According to DFT (PBEsol), Ti2NbMo3 (#38) has a bulk modulus of 200 GPa.